When gaseous ZrCl3(NCO) (name: trichloro(isocyanato)zirconium) is calculated with PBE0-D3(BJ)//ωB97X-D3(BJ) (remark: not checked against measurements), the vertical ionization energy is 11.12 eV, the adiabatic ionization energy is 10.86 eV, the vertical electron affinity is 1.10 eV, the adiabatic electron affinity is 1.61 eV and the anion vertical detachment energy is 2.32 eV.
When gaseous Mo(C4H6)(CO)2 (name: (butadiene)dicarbonylmolybdenum) is calculated with PBE0-D3(BJ)//ωB97X-D3(BJ) (remark: not checked against measurements), the vertical ionization energy is 7.33 eV, the vertical electron affinity is 1.16 eV, the adiabatic electron affinity is 1.42 eV and the anion vertical detachment energy is 1.82 eV.